Computed values

| compound | symmetry | system | method | remark | Hf-177 isotropic HFCC [MHz] | ¹⁷⁷Hf anisotropic hyperfine parameter b (A∥ = a + 2b) [MHz] |
|---|---|---|---|---|---|---|
| monoclinic HfO2 | P21/c | Ti on Hf's site next to interstitial Li, charge 0, spin 1/2, about C1 symmetry, nucleus: Hf with 7 O at 2.06 to 2.26 Å, 3.39 Å from the atom with the most spin | DD-PBE0 on HSE06 geometries | hardly checked against measurements for such a metal; the isotropic part lacks core polarization | 5.79 | 0.23 |